Task: estimate the PBE result for the (110) surface plane of Ni2HgSi [P4/mmm, no. 123] (12.1 Å film).
Answer: density of states N(E) averaged over approximately EF ± 0.2 eV 0.488 states/eV per atom

Q: What does PBEsol give for a (001)-oriented film of CuAuSn (about 13 Å thick ({001} on the underlying tetragonal axes), with Pb for the outermost Sn) (remark: doubtful)?
A: The density of states N(E) averaged over approximately EF ± 0.2 eV is 0.420 states/eV per atom.

Q: What does WC give for the (100) surface of SrCu2O3 [Cmmm] (9.8 Å film)?
A: The density of states N(E) averaged over approximately EF ± 0.2 eV is 0.573 states/eV per atom.

Q: What does PBEsol give for the (11-20) surface of CrMnTe2 [P-3m1] (4.1 Å film)?
A: The density of states N(E) averaged over approximately EF ± 0.2 eV is 0.995 states/eV per atom, the electron spin polarization in an energy window around EF is 31.07 % and the largest atomic spin magnetic moment is 3.679 μ_B.

Q: What does PBE+D3 give for the (100) surface plane of Li2AgCd [F-43m, no. 216] (9.2 Å film) (remark: doubtful)?
A: The density of states N(E) averaged over approximately EF ± 0.2 eV is 0.535 states/eV per atom.

Task: estimate the WC result for a (110)-oriented film of W (about 11 Å thick).
Answer: density of states N(E) averaged over approximately EF ± 0.2 eV 0.691 states/eV per atom

Task: estimate the r2SCAN+rVV10+SOC result for a 2D slab of NbWS4 [Cm, no. 8] (1 layer).
Answer: density of states N(E) averaged over approximately EF ± 0.2 eV 0.421 states/eV per atom

Q: What does LDA give for SrPd2Ge2 [I4/mmm, no. 139]?
A: The density of states N(E) averaged over approximately EF ± 0.2 eV is 0.560 states/eV per atom.